DFT results

We ran r2SCAN+rVV10 on RbBeSbTe3 (space group P21/m) and found that its mean Bader charge (Rb) is 0.79 e, its mean Bader charge (Be) is 1.53 e, its mean Bader charge (Sb) is 0.72 e and its mean Bader charge (Te) is -1.01 e.
When LaScAl4 (space group #166) is calculated with r2SCAN, the mean Bader charge (La) is 1.03 e, the mean Bader charge (Sc) is 1.36 e and the mean Bader charge (Al) is -0.60 e.
When SrNi2In9 (space group #191) is calculated with r2SCAN, the mean Bader charge (Sr) is 1.40 e, the mean Bader charge (Ni) is -0.54 e and the mean Bader charge (In) is -0.04 e.
We ran r2SCAN on CoCu7 (space group #225) and found that its mean Bader charge (Co) is 0.17 e and its mean Bader charge (Cu) is -0.02 e.
When CoIr3 (space group #187) is calculated with r2SCAN, the mean Bader charge (Co) is 0.44 e and the mean Bader charge (Ir) is -0.15 e.
When BaPt2InSn (space group #129) is calculated with r2SCAN, the mean Bader charge (Ba) is 1.32 e, the mean Bader charge (Pt) is -1.20 e, the mean Bader charge (In) is 0.57 e and the mean Bader charge (Sn) is 0.50 e.
When Zr2Cu2In (space group #65) is calculated with r2SCAN, the mean Bader charge (Zr) is 1.36 e, the mean Bader charge (Cu) is -0.99 e and the mean Bader charge (In) is -0.75 e.
We ran r2SCAN on Sr2Au3As (space group #69) and found that its mean Bader charge (Sr) is 1.48 e, its mean Bader charge (Au) is -0.74 e and its mean Bader charge (As) is -0.73 e.
When TiW4B6 (space group #65) is calculated with r2SCAN, the mean Bader charge (Ti) is 1.53 e, the mean Bader charge (W) is 0.79 e and the mean Bader charge (B) is -0.78 e.
We ran r2SCAN on Cu2ZnGeSe2S2 (space group Pmn21) and found that its mean Bader charge (Cu) is 0.49 e, its mean Bader charge (Zn) is 0.89 e, its mean Bader charge (Ge) is 1.17 e, its mean Bader charge (Se) is -0.66 e and its mean Bader charge (S) is -0.85 e.
We ran r2SCAN on NbNi9In2 (space group #123) and found that its mean Bader charge (Nb) is 1.28 e, its mean Bader charge (Ni) is -0.26 e and its mean Bader charge (In) is 0.54 e.
When Ti2Zn2GaAl (space group #187) is calculated with r2SCAN, the mean Bader charge (Ti) is 1.11 e, the mean Bader charge (Zn) is -1.07 e, the mean Bader charge (Ga) is -0.65 e and the mean Bader charge (Al) is 0.58 e.
When Cs3AlGe2O7 (space group C2/c) is calculated with r2SCAN, the mean Bader charge (Cs) is 0.87 e, the mean Bader charge (Al) is 2.56 e, the mean Bader charge (Ge) is 2.43 e and the mean Bader charge (O) is -1.43 e.
When yttrium gallium garnet (Y3Ga5O12) is calculated with r2SCAN, the mean Bader charge (Y) is 2.28 e, the mean Bader charge (Ga) is 1.95 e and the mean Bader charge (O) is -1.38 e.
We ran r2SCAN+rVV10 on Ba9S2Br14 (space group #147) and found that its mean Bader charge (Ba) is 1.55 e, its mean Bader charge (S) is -1.40 e and its mean Bader charge (Br) is -0.80 e.
When KScGeS4 (space group #11) is calculated with r2SCAN+rVV10, the mean Bader charge (K) is 0.85 e, the mean Bader charge (Sc) is 1.89 e, the mean Bader charge (Ge) is 1.42 e and the mean Bader charge (S) is -1.04 e.
We ran r2SCAN on Zr2In (space group #12) and found that its mean Bader charge (Zr) is 0.58 e and its mean Bader charge (In) is -1.04 e.
We ran r2SCAN on Mg3NbPd4 (space group #123) and found that its mean Bader charge (Mg) is 1.57 e, its mean Bader charge (Nb) is 1.02 e and its mean Bader charge (Pd) is -1.44 e.
When RhPt2Ge4 (space group #12) is calculated with r2SCAN, the mean Bader charge (Rh) is -0.47 e, the mean Bader charge (Pt) is -0.77 e and the mean Bader charge (Ge) is 0.50 e.
We ran r2SCAN+rVV10 on Sr6AuP2N (space group P21/c) and found that its mean Bader charge (Sr) is 1.33 e, its mean Bader charge (Au) is -1.80 e, its mean Bader charge (P) is -2.07 e and its mean Bader charge (N) is -2.03 e.
We ran r2SCAN on RbAl(SO4)2 (space group #164) and found that its mean Bader charge (Rb) is 0.92 e, its mean Bader charge (Al) is 2.65 e, its mean Bader charge (S) is 4.18 e and its mean Bader charge (O) is -1.49 e.
When Sc3AgO (space group #140) is calculated with r2SCAN, the mean Bader charge (Sc) is 1.44 e, the mean Bader charge (Ag) is -2.74 e and the mean Bader charge (O) is -1.58 e.
We ran r2SCAN on Hf2O(AsO4)2 (space group #12) and found that its mean Bader charge (Hf) is 2.80 e, its mean Bader charge (As) is 2.92 e and its mean Bader charge (O) is -1.27 e.
We ran r2SCAN+rVV10 on K2CaNpTe4 (space group #10) and found that its mean Bader charge (K) is 0.79 e, its mean Bader charge (Ca) is 1.47 e, its mean Bader charge (Np) is 1.75 e and its mean Bader charge (Te) is -1.20 e.
When KAgHgBr4 (space group #11) is calculated with r2SCAN+rVV10, the mean Bader charge (K) is 0.86 e, the mean Bader charge (Ag) is 0.48 e, the mean Bader charge (Hg) is 0.71 e and the mean Bader charge (Br) is -0.51 e.
When SrAgScTe3 (space group #62) is calculated with r2SCAN+rVV10, the mean Bader charge (Ag) is 0.00 e, the mean Bader charge (Sr) is 1.48 e, the mean Bader charge (Sc) is 1.70 e and the mean Bader charge (Te) is -1.06 e.
We ran r2SCAN on Pt2Ag4Au3 (space group C2/m) and found that its mean Bader charge (Pt) is -0.23 e, its mean Bader charge (Ag) is 0.23 e and its mean Bader charge (Au) is -0.15 e.
We ran r2SCAN on YPd4Au5 (space group C2/m) and found that its mean Bader charge (Y) is 1.84 e, its mean Bader charge (Pd) is -0.11 e and its mean Bader charge (Au) is -0.28 e.
When Y2RuPdGa4 (space group #38) is calculated with r2SCAN, the mean Bader charge (Y) is 1.68 e, the mean Bader charge (Ru) is -1.20 e, the mean Bader charge (Pd) is -1.16 e and the mean Bader charge (Ga) is -0.25 e.
We ran r2SCAN on hardystonite (Ca2ZnSi2O7) and found that its mean Bader charge (Ca) is 1.66 e, its mean Bader charge (Zn) is 1.35 e, its mean Bader charge (Si) is 3.30 e and its mean Bader charge (O) is -1.61 e.
We ran r2SCAN on TbNi4B (space group #191) and found that its mean Bader charge (Tb) is 1.57 e, its mean Bader charge (Ni) is -0.31 e and its mean Bader charge (B) is -0.33 e.
When C14H20N2O2 (space group #4) is calculated with r2SCAN+rVV10, the mean Bader charge (C) is 0.25 e, the mean Bader charge (H) is 0.07 e, the mean Bader charge (O) is -1.22 e and the mean Bader charge (N) is -1.20 e.